{"formula": "Y₄Ti₄Si₃Ge", "sg": "I4mm, No. 107", "xc": "HSE03", "electronic density of states near the Fermi level (within about 0.4 eV) [states/eV per atom]": 0.775}
{"formula": "TaCu₂", "sg": "I4/mmm, No. 139", "xc": "r2SCAN", "electronic density of states near the Fermi level (within about 0.4 eV) [states/eV per atom]": 0.707, "direction-averaged Drude plasma frequency [eV]": 7.215, "in-plane Drude plasma frequency [eV]": 7.723, "c-axis Drude plasma frequency [eV]": 6.073, "⟨ρλ⟩ (orientational average) [10⁻¹⁶ Ω m²]": 5.819, "ρ_0λ within the basal plane [10⁻¹⁶ Ω m²]": 5.086}
{"formula": "Nb₃V₃C₅N", "sg": "P4/mmm, No. 123", "xc": "r2SCAN+D3(BJ)", "electronic density of states near the Fermi level (within about 0.4 eV) [states/eV per atom]": 0.548}
{"formula": "Co₉Cu₂Pd", "sg": "Immm, No. 71", "xc": "r2SCAN", "electronic density of states near the Fermi level (within about 0.4 eV) [states/eV per atom]": 0.793, "spin polarization near the Fermi level [%]": -68.51, "highest Gamma-point phonon wavenumber of the calculated cell [cm-1]": 265.1, "largest local spin magnetic moment μ_spin [μB]": 2.023, "enthalpy of mixing ΔH_mix from the I4/mmm end members Co₃Pd and Co₃Cu [meV per atom]": 1.566}
{"formula": "Nb₅Mo", "sg": "Cmmm, No. 65", "xc": "PBEsol", "electronic density of states near the Fermi level (within about 0.4 eV) [states/eV per atom]": 1.188, "highest Gamma-point phonon wavenumber of the calculated cell [cm-1]": 237.1}
{"formula": "Au4Ge4Bi3Sb", "sg": "P3m1", "xc": "HSE06", "electronic density of states near the Fermi level (within about 0.4 eV) [states/eV per atom]": 0.395}
{"formula": "CuCdZnO₃", "sg": "P3̄m1, No. 164", "xc": "LDA", "electronic density of states near the Fermi level (within about 0.4 eV) [states/eV per atom]": 0.449, "spin polarization near the Fermi level [%]": -51.25, "largest local spin magnetic moment μ_spin [μB]": 0.553}
{"formula": "PdGa₂", "sg": "I4/mcm, No. 140", "xc": "PBEsol", "electronic density of states near the Fermi level (within about 0.4 eV) [states/eV per atom]": 0.394, "highest Gamma-point phonon wavenumber of the calculated cell [cm-1]": 257.4, "direction-averaged Drude plasma frequency [eV]": 6.682, "in-plane Drude plasma frequency [eV]": 7.128, "c-axis Drude plasma frequency [eV]": 5.685, "⟨ρλ⟩ (orientational average) [10⁻¹⁶ Ω m²]": 9.975}
{"formula": "ScPt2Zn", "sg": "Fmmm", "xc": "rMS-RPBEl", "electronic density of states near the Fermi level (within about 0.4 eV) [states/eV per atom]": 0.295}
{"formula": "V₂Ni₃Pd", "sg": "Pmm2, No. 25", "xc": "HSE06", "electronic density of states near the Fermi level (within about 0.4 eV) [states/eV per atom]": 0.574, "highest Gamma-point phonon wavenumber of the calculated cell [cm-1]": 285.9}
{"formula": "Ti₃Ir₂Ga₃", "sg": "P6̄2m, No. 189", "xc": "AM05", "electronic density of states near the Fermi level (within about 0.4 eV) [states/eV per atom]": 0.519}
{"formula": "SrCaIn₂Sn₈", "sg": "C2/m, No. 12", "xc": "LDA", "electronic density of states near the Fermi level (within about 0.4 eV) [states/eV per atom]": 0.431, "enthalpy of mixing ΔH_mix from the Immm end members SrInSn₄ and CaInSn₄ [meV per atom]": 4.070}